Relaxed structures from a DFT study of As on Si's site next to Be on Si's site in SiC (P63mc)

They can include metastable forms and reference structures, such as a clean host or a free molecule. Learned potentials proposed many of the starting structures, and made any amorphous part.

A periodic cell (AsBeC200Si198, net moment 1 μB), relaxed in DD-r2SCAN (15.1% exact exchange):
400
Lattice="15.3472 0 0 -7.6736 13.291 0 0 0 20.0951" pbc="T T T"
Si 0 0 0.001
Si 3.069 0 0.001
Si 6.139 0 0.001
Si 9.208 0 0
Si 12.277 0 0
Si -1.535 2.658 0
Si 1.534 2.657 0
Si 4.604 2.658 0
Si 7.673 2.658 0
Si 10.743 2.658 0
Si -3.07 5.316 0
Si -0.001 5.316 -0.002
Si 3.07 5.317 -0.002
Si 6.139 5.317 0
Si 9.208 5.317 0
Si -4.605 7.975 0
Si -1.535 7.975 0
Si 1.534 7.975 -0.001
Si 4.604 7.975 0
Si 7.673 7.975 0
Si -6.14 10.634 0.002
Si -3.07 10.633 0.001
Si 0 10.633 0
Si 3.069 10.633 0
Si 6.139 10.633 0
C 0 -0.001 1.882
C 3.069 -0.001 1.882
C 6.139 0 1.883
C 9.208 0 1.883
C 12.277 0 1.882
C -1.536 2.658 1.882
C 1.534 2.657 1.883
C 4.604 2.658 1.883
C 7.673 2.658 1.883
C 10.743 2.658 1.883
C -3.07 5.317 1.883
C -0.002 5.317 1.881
C 3.07 5.317 1.881
C 6.139 5.317 1.883
C 9.208 5.317 1.883
C -4.605 7.975 1.883
C -1.535 7.975 1.883
C 1.534 7.975 1.883
C 4.604 7.975 1.883
C 7.673 7.975 1.883
C -6.139 10.634 1.884
C -3.07 10.633 1.883
C 0 10.633 1.883
C 3.069 10.633 1.883
C 6.138 10.633 1.882
Si -0.002 1.769 2.513
Si 3.07 1.768 2.513
Si 6.138 1.772 2.512
Si 9.208 1.772 2.512
Si 12.278 1.771 2.513
Si -1.535 4.429 2.512
Si 1.534 4.431 2.505
Si 4.604 4.43 2.511
Si 7.673 4.431 2.512
Si 10.743 4.43 2.512
Si -3.07 7.089 2.512
Si -0.001 7.089 2.511
Si 3.069 7.089 2.511
Si 6.139 7.089 2.512
Si 9.208 7.089 2.512
Si -4.605 9.748 2.512
Si -1.536 9.747 2.511
Si 1.535 9.747 2.512
Si 4.605 9.748 2.512
Si 7.673 9.748 2.513
Si -6.14 12.407 2.519
Si -3.071 12.406 2.515
Si -0.001 12.405 2.512
Si 3.07 12.406 2.513
Si 6.139 12.406 2.516
C -0.003 1.769 4.398
C 3.071 1.769 4.4
C 6.138 1.773 4.402
C 9.208 1.772 4.402
C 12.277 1.772 4.402
C -1.536 4.43 4.401
C 1.534 4.437 4.392
C 4.604 4.431 4.401
C 7.673 4.431 4.402
C 10.742 4.431 4.402
C -3.07 7.089 4.402
C -0.001 7.089 4.401
C 3.069 7.089 4.401
C 6.139 7.089 4.402
C 9.208 7.089 4.402
C -4.605 9.747 4.402
C -1.534 9.746 4.401
C 1.535 9.746 4.402
C 4.604 9.747 4.401
C 7.672 9.747 4.401
C -6.14 12.407 4.404
C -3.071 12.407 4.399
C 0 12.405 4.401
C 3.069 12.405 4.402
C 6.139 12.406 4.398
Si 9.209 0 5.022
Si 1.533 2.648 5
Si -1.533 2.656 5.024
Si 4.601 2.658 5.019
Si 7.673 2.658 5.021
Si 10.744 2.657 5.022
Si -3.07 5.316 5.022
Si -0.001 5.315 5.02
Si 3.069 5.316 5.02
Si 6.139 5.317 5.022
Si 9.208 5.317 5.022
Si -4.605 7.977 5.021
Si -1.536 7.975 5.021
Si 1.534 7.974 5.022
Si 4.604 7.976 5.021
Si 7.673 7.977 5.022
Si -6.141 10.638 5.021
Si -3.07 10.637 5.019
Si 0 10.633 5.021
Si 3.07 10.634 5.022
Si 6.139 10.639 5.023
Si -1.538 13.289 5.021
Si 4.608 13.29 5.025
Si 0.005 0.001 5.056
Si 3.06 0.001 5.055
C 1.533 2.815 6.849
C 3.074 0.005 6.911
C 6.144 0.003 6.908
C 9.208 0.001 6.907
C 12.274 0.004 6.909
C 15.339 0.007 6.904
C 4.611 2.658 6.906
C 7.676 2.659 6.907
C 10.741 2.659 6.907
C 13.805 2.657 6.907
C -0.005 5.323 6.906
C 3.074 5.323 6.906
C 6.141 5.317 6.907
C 9.208 5.317 6.907
C 12.275 5.316 6.908
C -4.606 7.975 6.907
C -1.536 7.976 6.906
C 1.535 7.974 6.907
C 4.605 7.976 6.907
C 7.674 7.976 6.907
C -6.14 10.635 6.905
C -3.068 10.629 6.906
C 0 10.633 6.907
C 3.069 10.633 6.907
C 6.138 10.632 6.907
Si 4.581 0.875 7.501
Si 7.674 0.886 7.53
Si 10.746 0.885 7.533
Si 13.839 0.874 7.527
Si -0.023 3.54 7.542
Si 3.089 3.541 7.542
Si 6.142 3.543 7.531
Si 9.209 3.545 7.534
Si 12.276 3.541 7.534
Si -1.541 6.205 7.535
Si 1.534 6.201 7.535
Si 4.609 6.206 7.535
Si 7.675 6.205 7.533
Si 10.742 6.204 7.534
Si -3.072 8.862 7.53
Si 0 8.861 7.533
Si 3.07 8.862 7.534
Si 6.141 8.866 7.533
Si 9.207 8.867 7.529
Si -4.608 11.543 7.497
Si -1.536 11.521 7.527
Si 1.536 11.52 7.532
Si 4.606 11.523 7.531
Si 7.675 11.551 7.522
Be 1.527 0.666 7.59
C 1.506 0.9 9.414
C 4.628 0.901 9.416
C 7.674 0.888 9.425
C 10.742 0.887 9.426
C 13.811 0.888 9.425
C -0.006 3.543 9.427
C 3.072 3.544 9.428
C 6.142 3.545 9.425
C 9.208 3.545 9.426
C 12.276 3.545 9.426
C -1.536 6.203 9.426
C 1.534 6.201 9.426
C 4.605 6.203 9.426
C 7.674 6.203 9.425
C 10.742 6.203 9.426
C -3.071 8.861 9.424
C -0.001 8.86 9.425
C 3.069 8.861 9.425
C 6.139 8.861 9.425
C 9.209 8.861 9.424
C -4.605 11.494 9.414
C -1.534 11.519 9.424
C 1.535 11.519 9.425
C 4.603 11.52 9.425
C 7.672 11.521 9.424
As 3.045 0.017 10.039
Si 9.212 0 10.045
Si 12.279 0.001 10.043
Si 15.341 0.004 10.037
Si 1.529 2.656 10.031
Si 7.677 2.66 10.047
Si 10.743 2.658 10.046
Si 13.809 2.654 10.046
Si -0.001 5.316 10.046
Si 3.069 5.319 10.047
Si 6.14 5.32 10.046
Si 9.208 5.317 10.046
Si 12.276 5.315 10.046
Si -1.534 7.973 10.046
Si 1.535 7.974 10.045
Si 4.604 7.976 10.046
Si 7.671 7.975 10.045
Si 10.742 7.973 10.046
Si -3.053 10.622 10.049
Si 0.004 10.631 10.045
Si 3.071 10.634 10.045
Si 6.138 10.635 10.043
Si 9.185 10.623 10.046
Si 4.608 2.681 10.052
Si -1.515 13.283 10.05
C 6.14 0 11.932
C 9.208 0 11.93
C 12.276 0 11.93
C -1.536 2.658 11.932
C 1.534 2.662 11.927
C 4.605 2.659 11.933
C 7.674 2.659 11.931
C 10.743 2.659 11.931
C -3.07 5.317 11.931
C -0.001 5.317 11.93
C 3.069 5.317 11.931
C 6.139 5.317 11.931
C 9.208 5.317 11.931
C -4.605 7.975 11.931
C -1.535 7.975 11.93
C 1.534 7.975 11.93
C 4.604 7.975 11.931
C 7.674 7.975 11.93
C -6.14 10.633 11.93
C -3.069 10.633 11.931
C 0 10.633 11.931
C 3.069 10.633 11.93
C 6.138 10.633 11.93
C 7.669 13.289 11.933
C -4.6 13.289 11.97
Si -0.001 1.772 12.558
Si 3.066 1.796 12.572
Si 6.142 1.774 12.563
Si 9.21 1.772 12.56
Si 12.277 1.772 12.56
Si -1.536 4.43 12.559
Si 1.533 4.432 12.559
Si 4.605 4.436 12.562
Si 7.674 4.431 12.56
Si 10.743 4.43 12.56
Si -3.07 7.088 12.56
Si 0 7.088 12.559
Si 3.069 7.09 12.56
Si 6.138 7.09 12.559
Si 9.208 7.088 12.56
Si -4.605 9.744 12.561
Si -1.531 9.744 12.561
Si 1.536 9.746 12.559
Si 4.603 9.747 12.559
Si 7.669 9.745 12.56
Si -6.161 12.396 12.573
Si -3.05 12.394 12.575
Si 0.005 12.403 12.562
Si 3.07 12.405 12.559
Si 6.135 12.405 12.56
C 0 1.773 14.45
C 9.208 1.772 14.45
C 12.277 1.772 14.45
C -1.535 4.431 14.45
C 1.534 4.431 14.45
C 7.673 4.431 14.45
C 10.743 4.431 14.45
C -3.07 7.089 14.449
C 0 7.089 14.449
C 3.069 7.089 14.449
C 6.139 7.089 14.449
C 9.208 7.089 14.449
C -4.604 9.747 14.45
C -1.535 9.747 14.45
C 1.534 9.747 14.449
C 4.604 9.747 14.449
C 7.673 9.747 14.45
C 3.069 12.405 14.449
C 3.069 1.773 14.453
C 6.139 1.772 14.451
C 4.604 4.431 14.45
C -6.139 12.405 14.454
C -3.069 12.405 14.455
C 0 12.405 14.45
C 6.137 12.405 14.451
Si 3.069 0 15.076
Si 6.142 0.001 15.075
Si 9.209 0 15.072
Si 12.277 0 15.072
Si 15.343 0.002 15.073
Si -1.536 2.659 15.071
Si 1.531 2.66 15.074
Si 4.606 2.66 15.074
Si 7.675 2.659 15.072
Si 10.743 2.659 15.071
Si -3.07 5.316 15.071
Si -0.001 5.317 15.071
Si 3.068 5.318 15.072
Si 6.139 5.317 15.072
Si 9.208 5.317 15.071
Si -4.605 7.974 15.072
Si -1.535 7.974 15.072
Si 1.534 7.975 15.071
Si 4.604 7.975 15.071
Si 7.673 7.974 15.072
Si -3.069 10.63 15.075
Si 0.001 10.632 15.072
Si 3.069 10.633 15.071
Si 6.137 10.633 15.072
Si 9.207 10.63 15.074
C -0.001 0 16.955
C 3.069 0 16.956
C 6.139 0 16.956
C 9.208 0 16.955
C 12.277 0 16.955
C -1.535 2.658 16.954
C 1.534 2.659 16.955
C 4.604 2.659 16.955
C 7.673 2.658 16.955
C 10.743 2.658 16.955
C -3.07 5.317 16.954
C -0.001 5.317 16.954
C 3.069 5.317 16.955
C 6.139 5.317 16.955
C 9.208 5.317 16.955
C -4.605 7.975 16.955
C -1.535 7.975 16.954
C 1.534 7.975 16.954
C 4.604 7.975 16.954
C 7.673 7.975 16.955
C -6.139 10.633 16.955
C -3.07 10.633 16.956
C 0 10.633 16.955
C 3.069 10.633 16.954
C 6.138 10.633 16.955
Si 1.534 0.886 17.585
Si 4.604 0.886 17.586
Si 7.674 0.887 17.585
Si 10.743 0.886 17.584
Si 13.811 0.886 17.585
Si -0.001 3.545 17.584
Si 3.069 3.545 17.585
Si 6.139 3.545 17.585
Si 9.208 3.545 17.584
Si 12.277 3.544 17.584
Si -1.535 6.203 17.584
Si 1.534 6.203 17.584
Si 4.604 6.203 17.584
Si 7.673 6.203 17.584
Si 10.743 6.202 17.584
Si -3.07 8.86 17.585
Si 0 8.861 17.584
Si 3.069 8.861 17.584
Si 6.138 8.861 17.584
Si 9.208 8.86 17.585
Si -4.605 11.518 17.586
Si -1.534 11.519 17.585
Si 1.535 11.519 17.584
Si 4.604 11.519 17.584
Si 7.673 11.519 17.585
C 1.534 0.886 19.473
C 4.604 0.886 19.473
C 7.673 0.886 19.473
C 10.742 0.886 19.473
C 13.812 0.886 19.473
C 0 3.544 19.473
C 3.069 3.544 19.473
C 6.139 3.545 19.473
C 9.208 3.545 19.473
C 12.277 3.545 19.473
C -1.536 6.203 19.472
C 1.534 6.203 19.473
C 4.604 6.203 19.472
C 7.673 6.203 19.473
C 10.743 6.203 19.473
C -3.07 8.861 19.473
C 0 8.861 19.473
C 3.069 8.861 19.473
C 6.139 8.861 19.473
C 9.208 8.861 19.474
C -4.605 11.519 19.473
C -1.535 11.519 19.473
C 1.534 11.519 19.473
C 4.604 11.519 19.473
C 7.673 11.519 19.473

A periodic cell (AsBeC200Si198, charge -1), relaxed in DD-r2SCAN (15.1% exact exchange):
400
Lattice="15.3472 0 0 -7.6736 13.291 0 0 0 20.0951" pbc="T T T"
Si 0 0.001 0.003
Si 3.068 0.001 0.001
Si 6.138 0.001 0
Si 9.208 0.001 0
Si 12.278 0 0.001
Si -1.534 2.658 0.003
Si 1.534 2.658 0.004
Si 4.603 2.659 0.001
Si 7.673 2.659 0
Si 10.743 2.658 0
Si -3.069 5.315 0.001
Si 0 5.315 0.002
Si 3.069 5.315 0.002
Si 6.138 5.316 0.001
Si 9.208 5.316 0
Si -4.605 7.975 -0.001
Si -1.535 7.974 -0.001
Si 1.535 7.974 0
Si 4.604 7.974 0.001
Si 7.673 7.975 0
Si -6.14 10.634 0.001
Si -3.07 10.634 0
Si 0 10.633 -0.001
Si 3.07 10.633 0.001
Si 6.139 10.633 0.001
C 0 0.001 1.884
C 3.069 0 1.882
C 6.138 0 1.883
C 9.208 0 1.883
C 12.278 0 1.882
C -1.535 2.658 1.883
C 1.534 2.658 1.883
C 4.604 2.659 1.882
C 7.673 2.658 1.883
C 10.742 2.658 1.882
C -3.069 5.315 1.884
C 0 5.315 1.883
C 3.069 5.316 1.884
C 6.138 5.316 1.884
C 9.208 5.316 1.883
C -4.605 7.975 1.883
C -1.535 7.975 1.882
C 1.535 7.975 1.882
C 4.604 7.975 1.884
C 7.673 7.975 1.884
C -6.139 10.633 1.884
C -3.07 10.633 1.883
C 0 10.633 1.883
C 3.069 10.633 1.883
C 6.139 10.633 1.884
Si 0 1.775 2.527
Si 3.068 1.773 2.519
Si 6.137 1.773 2.514
Si 9.209 1.773 2.514
Si 12.279 1.772 2.519
Si -1.532 4.426 2.519
Si 1.534 4.427 2.522
Si 4.602 4.429 2.516
Si 7.672 4.43 2.513
Si 10.742 4.428 2.511
Si -3.07 7.088 2.508
Si 0.001 7.087 2.512
Si 3.069 7.087 2.515
Si 6.138 7.088 2.514
Si 9.207 7.088 2.512
Si -4.605 9.748 2.513
Si -1.535 9.748 2.509
Si 1.535 9.746 2.513
Si 4.604 9.747 2.514
Si 7.673 9.748 2.514
Si -6.14 12.408 2.516
Si -3.072 12.407 2.514
Si 0 12.406 2.513
Si 3.071 12.406 2.514
Si 6.139 12.407 2.516
C 0 1.774 4.406
C 3.069 1.772 4.397
C 6.139 1.773 4.402
C 9.207 1.772 4.402
C 12.277 1.772 4.396
C -1.534 4.428 4.403
C 1.536 4.428 4.405
C 4.604 4.43 4.403
C 7.673 4.43 4.402
C 10.74 4.429 4.402
C -3.07 7.089 4.4
C 0 7.089 4.395
C 3.069 7.088 4.403
C 6.138 7.088 4.403
C 9.208 7.089 4.402
C -4.605 9.747 4.403
C 1.535 9.747 4.402
C 4.604 9.747 4.403
C 7.673 9.747 4.403
C -1.536 9.75 4.401
C -6.139 12.406 4.403
C -3.07 12.405 4.402
C 0 12.406 4.401
C 3.069 12.404 4.402
C 6.139 12.405 4.403
Si 0 0.009 5.032
Si 3.067 0.007 5.029
Si 6.137 0.002 5.024
Si 9.21 0.001 5.023
Si 12.279 0.005 5.029
Si 4.597 2.655 5.029
Si 7.672 2.657 5.025
Si 10.748 2.652 5.026
Si 0.004 5.304 5.037
Si 3.064 5.312 5.029
Si 6.135 5.315 5.025
Si 9.207 5.315 5.023
Si 12.281 5.308 4.999
Si -4.606 7.976 5.022
Si -1.53 7.977 4.998
Si 1.534 7.972 5.026
Si 4.602 7.974 5.025
Si 7.672 7.976 5.024
Si -6.141 10.638 5.025
Si -3.072 10.637 5.022
Si 0.002 10.635 5.021
Si 3.07 10.634 5.025
Si 6.138 10.637 5.026
Si -1.528 2.656 5.072
Si 1.529 2.658 5.074
C 0 0.001 6.908
C 6.139 0.001 6.907
C 9.207 0 6.907
C 1.549 2.651 6.906
C 4.609 2.662 6.91
C 7.673 2.66 6.908
C 10.734 2.661 6.908
C 13.8 2.65 6.907
C 0.032 5.309 6.891
C 3.07 5.314 6.907
C 6.139 5.317 6.908
C 9.207 5.315 6.907
C 12.253 5.299 6.894
C -4.605 7.974 6.908
C -1.54 8.009 6.896
C 1.54 7.977 6.911
C 4.605 7.974 6.908
C 7.673 7.974 6.908
C -6.14 10.633 6.908
C -3.07 10.635 6.907
C -0.001 10.636 6.906
C 3.07 10.632 6.908
C 6.14 10.632 6.908
C -4.604 13.286 6.909
C 4.604 13.285 6.91
Si 1.528 0.928 7.525
Si 4.597 0.891 7.532
Si 7.673 0.887 7.534
Si 10.749 0.886 7.532
Si 13.821 0.925 7.526
Be 0.007 3.516 7.543
Si 3.03 3.525 7.526
Si 6.133 3.541 7.535
Si 9.209 3.539 7.536
Si 12.313 3.498 7.53
As -1.499 6.174 7.522
Si 1.531 6.184 7.535
Si 4.597 6.197 7.535
Si 7.669 6.202 7.535
Si 10.728 6.205 7.54
Si -3.086 8.876 7.54
Si 0.021 8.873 7.538
Si 3.071 8.861 7.536
Si 6.137 8.863 7.535
Si 9.203 8.865 7.536
Si -4.608 11.528 7.535
Si -1.536 11.524 7.535
Si 1.538 11.522 7.534
Si 4.606 11.525 7.534
Si 7.672 11.532 7.534
C 1.535 0.887 9.425
C 4.604 0.886 9.425
C 7.673 0.886 9.426
C 10.743 0.886 9.425
C 13.812 0.888 9.425
C 0 3.544 9.447
C 3.069 3.544 9.425
C 6.139 3.544 9.427
C 9.208 3.544 9.427
C 12.278 3.542 9.425
C 1.534 6.203 9.427
C 4.604 6.203 9.426
C 7.673 6.203 9.426
C 10.743 6.203 9.427
C -3.07 8.861 9.427
C 0.001 8.861 9.426
C 3.069 8.861 9.427
C 6.139 8.861 9.426
C 9.208 8.861 9.427
C -4.604 11.519 9.427
C -1.535 11.519 9.426
C 1.535 11.519 9.426
C 4.604 11.519 9.427
C 7.673 11.519 9.426
C -1.532 6.201 9.457
Si 0 0.01 10.037
Si 3.061 0.009 10.041
Si 6.135 0.004 10.044
Si 9.211 0.003 10.044
Si 12.287 0.007 10.041
Si -1.499 2.674 10.026
Si 1.504 2.675 10.023
Si 4.594 2.661 10.041
Si 7.672 2.659 10.045
Si 10.749 2.658 10.043
Si 0.023 5.262 10.042
Si 3.066 5.308 10.039
Si 6.136 5.315 10.044
Si 9.205 5.313 10.046
Si 1.537 7.966 10.047
Si 4.604 7.973 10.045
Si 7.672 7.975 10.046
Si 10.74 7.975 10.049
Si -6.141 10.637 10.045
Si -3.072 10.639 10.047
Si 0.001 10.636 10.046
Si 3.072 10.634 10.045
Si 6.14 10.636 10.044
Si 12.265 5.297 10.051
Si -1.532 7.989 10.055
C 0 0.001 11.93
C 3.07 0 11.931
C 6.139 0 11.931
C 9.208 0 11.931
C 12.277 0 11.931
C 1.54 2.655 11.934
C 4.605 2.658 11.931
C 7.673 2.658 11.931
C 10.742 2.658 11.931
C 13.807 2.655 11.935
C -3.068 5.316 11.932
C 0 5.324 11.938
C 3.069 5.316 11.93
C 6.139 5.316 11.931
C 9.209 5.316 11.931
C -4.604 7.975 11.932
C -1.534 7.975 11.933
C 1.535 7.976 11.932
C 4.604 7.975 11.931
C 7.673 7.975 11.931
C -6.139 10.633 11.931
C -3.069 10.633 11.932
C 0 10.633 11.931
C 3.069 10.633 11.931
C 6.139 10.633 11.931
Si 0.001 1.777 12.553
Si 3.065 1.774 12.556
Si 6.137 1.774 12.557
Si 9.209 1.773 12.557
Si 12.282 1.773 12.557
Si -1.529 4.423 12.556
Si 1.533 4.424 12.556
Si 4.601 4.429 12.556
Si 7.672 4.43 12.558
Si 10.743 4.427 12.559
Si -3.07 7.087 12.559
Si 0.003 7.085 12.561
Si 3.069 7.086 12.557
Si 6.138 7.088 12.558
Si 9.207 7.088 12.559
Si -4.606 9.749 12.559
Si -1.535 9.749 12.56
Si 1.536 9.746 12.558
Si 4.605 9.747 12.558
Si 7.673 9.748 12.558
Si -6.141 12.409 12.556
Si -3.072 12.408 12.557
Si 0 12.407 12.558
Si 3.072 12.406 12.557
Si 6.14 12.409 12.556
C 6.139 1.772 14.45
C 9.208 1.772 14.45
C 4.604 4.43 14.45
C 7.674 4.43 14.45
C 10.743 4.43 14.45
C -3.069 7.089 14.45
C 3.069 7.089 14.45
C 6.139 7.089 14.45
C 9.208 7.089 14.45
C -4.604 9.747 14.45
C 1.535 9.747 14.45
C 4.604 9.747 14.45
C 7.673 9.747 14.45
C -6.139 12.405 14.45
C -3.069 12.405 14.45
C 0 12.405 14.449
C 3.069 12.405 14.45
C 6.139 12.405 14.449
C 0 1.772 14.451
C 3.071 1.771 14.452
C 12.276 1.771 14.452
C -1.535 4.431 14.451
C 1.535 4.431 14.451
C 0 7.091 14.453
C -1.535 9.747 14.45
Si 0 0.002 15.069
Si 3.069 0.001 15.07
Si 6.138 0 15.069
Si 9.209 0 15.069
Si 12.278 0.001 15.07
Si -1.535 2.657 15.068
Si 1.535 2.657 15.068
Si 4.603 2.658 15.07
Si 7.673 2.658 15.069
Si 10.744 2.657 15.07
Si -3.068 5.315 15.07
Si 0 5.316 15.069
Si 3.068 5.316 15.069
Si 6.138 5.316 15.069
Si 9.208 5.316 15.07
Si -4.604 7.975 15.07
Si -1.534 7.975 15.071
Si 1.535 7.975 15.071
Si 4.603 7.975 15.07
Si 7.673 7.975 15.07
Si -6.14 10.634 15.069
Si -3.07 10.634 15.07
Si 0 10.633 15.07
Si 3.07 10.633 15.069
Si 6.139 10.634 15.069
C 0 0 16.955
C 3.069 0 16.955
C 6.139 0 16.955
C 9.208 0 16.954
C 12.278 0 16.955
C -1.535 2.658 16.955
C 1.535 2.658 16.955
C 4.604 2.659 16.955
C 7.673 2.658 16.954
C 10.742 2.659 16.955
C -3.07 5.317 16.955
C 0 5.317 16.955
C 3.07 5.317 16.955
C 6.139 5.317 16.955
C 9.208 5.317 16.955
C -4.605 7.975 16.955
C -1.535 7.975 16.955
C 1.535 7.975 16.955
C 4.604 7.975 16.955
C 7.673 7.975 16.955
C -6.139 10.633 16.955
C -3.07 10.633 16.955
C 0 10.633 16.955
C 3.069 10.633 16.955
C 6.139 10.633 16.955
Si 1.534 0.887 17.584
Si 4.603 0.886 17.584
Si 7.673 0.886 17.583
Si 10.743 0.886 17.583
Si 13.813 0.886 17.584
Si 0 3.544 17.584
Si 3.069 3.544 17.584
Si 6.138 3.544 17.584
Si 9.208 3.544 17.583
Si 12.278 3.544 17.584
Si -1.534 6.202 17.584
Si 1.535 6.202 17.584
Si 4.603 6.202 17.584
Si 7.673 6.202 17.583
Si 10.743 6.202 17.583
Si -3.07 8.861 17.583
Si 0 8.861 17.583
Si 3.07 8.861 17.584
Si 6.138 8.861 17.583
Si 9.208 8.861 17.583
Si -4.605 11.52 17.583
Si -1.535 11.519 17.583
Si 1.535 11.519 17.583
Si 4.604 11.519 17.584
Si 7.673 11.52 17.584
C 1.534 0.886 19.474
C 4.604 0.886 19.473
C 7.673 0.886 19.473
C 10.743 0.886 19.473
C 13.812 0.886 19.473
C 0 3.544 19.473
C 3.069 3.544 19.474
C 6.139 3.545 19.473
C 9.208 3.545 19.473
C 12.278 3.544 19.473
C -1.535 6.202 19.474
C 1.535 6.202 19.473
C 4.604 6.203 19.474
C 7.673 6.203 19.473
C 10.743 6.202 19.474
C -3.07 8.861 19.473
C 0 8.861 19.473
C 3.07 8.861 19.473
C 6.139 8.861 19.474
C 9.208 8.861 19.473
C -4.605 11.519 19.473
C -1.535 11.519 19.473
C 1.535 11.519 19.473
C 4.604 11.519 19.473
C 7.673 11.519 19.474
